DFT results

With DFT (PBEsol), we obtain for InPtZn (Imma) a cell volume per atom of 16.8 Å³ per atom.

With DFT (PBE), we obtain for AgCuSn (P3m1) an E_form of 0.17 eV atom⁻¹.